Computed values

formula; symmetry; case; theory; surface energy σ [J m-2]
Co3Al (110) surface; Fm-3m; thickness t = 7.9 Å; DFT (r2SCAN); 2.18